rutile tin(IV) oxide (P42/mnm), Cr atom occupying a Sn lattice site (Cr_{Sn}), charge +2, spin 1, about C2v symmetry, nucleus: Cr with 6 O at 1.67 to 2.26 Å, part of the defect and with the most spin / r²SCAN on HSE06 geometries / net spin on the atom (in its Voronoi cell) 1.140 electrons
monoclinic zirconium(IV) oxide, Se atom occupying an O lattice site (Se_{O}), charge -1, spin 1/2, on the O site with 3 Zr at a mean 2.09 Å, about C1 symmetry, nucleus: Se with 4 Zr at 2.48 to 2.96 Å and 3 O at 2.68 to 2.79 Å, part of the defect, 2.49 Å from the atom with the most spin / r²SCAN on HSE06 geometries / net spin on the atom (in its Voronoi cell) 0.009 electrons
diamond-cubic Ge (Fd-3m), Mn on Ge's site, at the measured lattice, charge -1, spin 2, about Cs symmetry, nucleus: Ge with 3 Ge at 2.43 to 2.44 Å and 1 Mn at 2.46 Å, 2.46 Å from the atom with the most spin / DD-PBE0 on HSE06 geometries / net spin on the atom (in its Voronoi cell) 0.004 electrons
HfO2 (Pca21), In on Hf's site, charge 0, spin 1/2, about C1 symmetry, nucleus: Hf with 7 O at 2.09 to 2.24 Å, 3.54 Å from the atom with the most spin / DD-PBE0 on HSE06 geometries (remark: a lower, rearranged state exists; the electron may be partly the host's own) / net spin on the atom (in its Voronoi cell) -0.004 electrons
zinc-blende gallium monophosphide (F-43m), O–H complex (O_{P}–H_{i}), charge +1, spin 1/2, about Cs symmetry, nucleus: Ga with 1 H at 2.19 Å and 3 P at 2.33 to 2.34 Å, with the most spin / r²SCAN on HSE06 geometries (remark: this charge is never the stable one) / net spin on the atom (in its Voronoi cell) 0.275 electrons
4H-carborundum (P63mc), vanadium atom occupying a Si lattice site neighboring a C vacancy, 4H polytype, charge 0, spin 1/2, on the hexagonal site of C and the hexagonal site of Si, about Cs symmetry, nucleus: V with 3 C at 2.05 Å, part of the defect and with the most spin / PBEsol on HSE06 geometries / net spin on the atom (in its Voronoi cell) 0.838 electrons
HfZrO4 (Pc), C on O's site next to La on Zr's site, polar orthorhombic phase, Hf and Zr in alternate (001) planes, charge 0, spin 1/2, on the O site with 1 Hf and 2 Zr at a mean 2.11 Å, about C1 symmetry, nucleus: O with 2 Hf at 2.15 to 2.18 Å and 2 Zr at 2.15 to 2.36 Å, 2.55 Å from the atom with the most spin / r²SCAN on HSE06 geometries / net spin on the atom (in its Voronoi cell) 0.035 electrons
rutile titanium(IV) oxide (P42/mnm), F–F complex (F_{O}–F_{O}), charge +1, spin 1/2, about C1 symmetry, nucleus: F with 3 Ti at 2.12 to 2.14 Å, part of the defect, 6.78 Å from the atom with the most spin / HSE06 (remark: this charge is never the stable one) / net spin on the atom (in its Voronoi cell) 0.000 electrons